Calculations on the Sc₃Ag₂Ga₄(001) surface [C2/m] (thickness t = 21.8 Å) with r²SCAN+rVV10 yield a work function of 4.2 eV.
Calculations on a neutral Pt vacancy in Pt2Al3 [P-3m1] (45-atom cell) with DFT (r2SCAN) yield a density of states within about 0.4 eV of the Fermi level of 0.197 states/eV per atom.
With DFT (r2SCAN), we obtain for a gallium atom occupying an iron lattice site in fct iron platinum (1 of 16 replaced) a lattice constant a of 2.742 Å, a lattice constant c of 3.714 Å, a mean distance from the doped site to its 12 nearest neighbours of 2.724 Å and a change in volume per atom of 0.428 %.
With DFT (LDA), we obtain for neutral interstitial fluorine in La₂NbO₅ [I4/m] (pure-element reservoirs, 32-atom supercell) (remark: doubtful: it includes the strain energy of another functional's geometry) a formation energy of -2.1 eV.
Calculations on a neutral Ge vacancy in Rb2ZnGe [Cmcm] (32-atom cell) with PBE0 (remark: doubtful: a hybrid seldom loses a moment, so this one has probably kept a false state from its start) yield a computed widest gap near the Fermi level of 1.171 eV, a computed gap between filled and empty levels of 1.171 eV, a net spin moment of the cell of 0.000 μB and a largest spin moment on one atom of 0.000 μB.
With DFT (PBEsol), we obtain for the (100) surface of BaAu2P4 [Fddd] (8.2 Å film) a mean distance to the nearest neighbour of 2.375 Å, a distance between the film's outermost nuclei of 7.401 Å and a shortest distance between two atoms of 2.145 Å.
With WC, we obtain for a (100)-cut slab of LaAu₂ZnAl (thickness ~8 Å, Ge replacing the outermost Al atoms) a density of states within about 0.2 eV of the Fermi level of 0.572 states/eV per atom.
Calculations on a carbon atom occupying a nitrogen lattice site in Hf₃Zr₆N [Cmc2₁] (1 of 4 replaced) with r²SCAN+SOC (remark: doubtful: it includes the strain energy of another functional's geometry) yield a substitution energy of 2.2 eV.
With HISS, we obtain for the BaAu₄As₂(100) surface [C2/m] (thickness t = 12.0 Å) (remark: doubtful: it includes the strain energy of another functional's geometry) a surface energy of 0.5 J/m2.
With MACE-MPA-0 (machine-learned potential), we obtain for BaCaZnNSb [P2₁/m] a transverse speed of sound in a polycrystal of 2.087 km/s and an elastic Debye temperature of 235.3 K.
With PET-OMAD-S (machine-learned potential), we obtain for HfTaAu [P4/nmm] a shear modulus (Hill average) of 57.46 GPa, a Young's modulus (Hill average) of 153.4 GPa, an elastic constant C11 of 193.7 GPa, an elastic constant C12 of 129.3 GPa, an elastic constant C13 of 131.3 GPa and an elastic constant C33 of 228.9 GPa.
Calculations on Ba₄PI₅ [C2/m] with HSE12s yield a computed band gap of 2.4 eV.
Calculations on a neutral H interstitial in Cs2IrPdO6 [P-3m1] (30-atom cell) with DFT (r2SCAN) (remark: not the ground state) yield a largest shift of a host atom of 0.297 Å.
Calculations on NbWGe₂Si₂ [P4mm] with MS-B86bl yield a density of states within about 0.4 eV of the Fermi level of 0.264 states/eV per atom.
With hybrid DFT (HSE06), we obtain for Zn substituting for Ag in AgAlSe2 [P-4m2] (1 in 8) a computed widest gap near the Fermi level of 1.585 eV and a computed gap between filled and empty levels of 0.000 eV. Measurements on undoped AgAlSe2 (chalcopyrite, I-42d) find a band gap of 2.55 eV.
With DFT (r2SCAN), we obtain for the (110) surface of MnGa2O4 [C2/m] (5.7 Å film) (remark: not the ground state) a largest spin moment on one atom of 4.219 μB.